Calculated properties

formula  system  theory  minimum Zn-Al distance [Å]  minimum Zn-Sc distance [Å]  change in grain boundary normal expansion with respect to the clean boundary [Å]
Zn on the Sc site at the Σ5 (210)[001] symmetric tilt grain boundary of L1_2 Al₃Sc  segregant areal density 0.89 nm^-2  r²SCAN  2.58  2.81  -0.01